DFT results

diamond cubic elemental silicon, Pt–Na complex (Pt(Si)–Na(i)), charge 0, spin 1/2, about C1 symmetry, nucleus: Pt with 4 Si at 2.32 to 2.38 Å and 1 Na at 2.67 Å, part of the defect and with the most spin | PBEsol on HSE06 geometries (remark: transition-metal guests' couplings missed their lab check; the ground state is unsure; much of the isotropic part may be the PAW potential's error; the orbital term is left out, and may be large) | isotropic ¹⁹⁵Pt hyperfine coupling a: -82.0 MHz